Calculations on Sr on Ga's site in GaAl3P4 (P-43m) (an ordered alloy) with DD-RSH-CAM (remark: this method missed its lab check) yield a charge-state transition level (1+/0) referenced to the VBM of 0.25 eV, a donor ionization energy (1+/0) of 2.21 eV, an acceptor ionization energy (0/1−) of 0.79 eV and a charge-state transition level (0/1−) under the CBM of 1.67 eV.